[r2SCAN] MgIn2Po4 (I-42m), (101) surface, 11.4 Å film: surface energy σ = 0.33 J m-2
[HSE06] rhombohedral Mg₄IrRh₃(10-10) (R-3m, No. 166), 6.3 Å film (remark: doubtful: it includes the strain energy of another functional's geometry): surface energy σ = 2.02 J m-2
[PBEsol+SOC] tetragonal NpOs₂Si₂(100) (I4/mmm, No. 139), 6.2 Å film: surface energy σ = 2.65 J m-2
[r2SCAN+D3(BJ)+SOC] tetragonal HfTaN(100) (P4/nmm, No. 129), 4.9 Å film (remark: doubtful: it includes the strain energy of another functional's geometry): surface energy σ = 3.02 J m-2
[MACE-MPA-0 (machine-learned potential)] tetragonal Hf₅Mn₄Ru(110) (P4/mmm, No. 123), 8.9 Å film: surface energy σ = 1.95 J m-2
[r2SCAN] MgNbCo2 (P4/mmm), (110) surface, 4.3 Å film (remark: doubtful: it includes the strain energy of another functional's geometry): surface energy σ = 1.89 J m-2
[r2SCAN+SOC] tetragonal Y₅Bi₄S(001) (I4/m, No. 87), 6.1 Å film (remark: doubtful: it includes the strain energy of another functional's geometry): surface energy σ = 0.48 J m-2
[HSE06] tetragonal Mn₂Au₃Al(110) (P4mm, No. 99), 7.1 Å film (remark: doubtful: it includes the strain energy of another functional's geometry): surface energy σ = 0.83 J m-2
[LDA] rhombohedral ordered In₀.₂₅Al₀.₇₅P₀.₂₅As₀.₇₅(11-20) (R3m, No. 160), 6.1 Å film (remark: doubtful: it includes the strain energy of another functional's geometry): surface energy σ = 0.94 J m-2
[HSE06] trigonal CsTlTe(11-20) (P3m1, No. 156), 7.5 Å film: surface energy σ = 0.14 J m-2
[PET-MAD-S 1.6 (machine-learned potential)] tetragonal RhPt₅(110) (P4/mmm, No. 123), 5.8 Å film: surface energy σ = 2.06 J m-2
[HSE06] trigonal In₃PAs₂(10-10) (P-3m1, No. 164), 13.7 Å film (remark: doubtful: it includes the strain energy of another functional's geometry): surface energy σ = 0.66 J m-2
[PBEsol] orthorhombic Pd₄Sn(100) (Fdd2, No. 43), 4.8 Å film (remark: doubtful: the cells may differ in a second way, such as a distortion that only some of them made, so their differences needn't come from the stated change): surface energy σ = 1.30 J m-2
[HSE06] Nb5Mo4Ru (P4/mmm), (110) surface, 6.8 Å film (remark: doubtful: it includes the strain energy of another functional's geometry): surface energy σ = 3.00 J m-2
[PET-OMat-S (machine-learned potential)] tetragonal BaIn₄Ge₂(001) (P4₂/mnm, No. 136), 6.7 Å film: surface energy σ = 0.37 J m-2
[HSE12] trigonal La₂Au₆Al(11-20) (P-3m1, No. 164), 12.5 Å film (remark: doubtful: it includes the strain energy of another functional's geometry): surface energy σ = 0.88 J m-2
[r2SCAN] tetragonal VRh₈(110) (I4/mmm, No. 139), 11.3 Å film: surface energy σ = 2.48 J m-2
[r2SCAN+D3(BJ)] trigonal CsTiO₆I(11-20) (P312, No. 149), 7.8 Å film: surface energy σ = 0.71 J m-2
[r2SCAN+rVV10] monoclinic MnPt₂Cu₆(001) (C2/m, No. 12), 11.1 Å film (remark: not the ground state; doubtful: it includes the strain energy of another functional's geometry): surface energy σ = 2.04 J m-2
[TM] TlSe-type In₀.₅Ga₀.₅Te(100) (I4/mcm, No. 140), 12.4 Å film (remark: doubtful: it includes the strain energy of another functional's geometry): surface energy σ = 0.27 J m-2
[HSE06] tetragonal Ag₄Cu(101) (P4/nmm, No. 129), 11.3 Å film (remark: doubtful: it includes the strain energy of another functional's geometry): surface energy σ = 0.92 J m-2
[r2SCAN+SOC] trigonal RbHgBiBr₆(11-20) (P312, No. 149), 3.7 Å film (remark: doubtful: it includes the strain energy of another functional's geometry): surface energy σ = 0.13 J m-2
[r2SCAN+rVV10] orthorhombic LiSrAs(010) (Pnma, No. 62), 6.7 Å film: surface energy σ = 0.84 J m-2
[PBEsol] trigonal BaMg₂FeH₈(10-10) (P-3m1, No. 164), 3.9 Å film: surface energy σ = 0.55 J m-2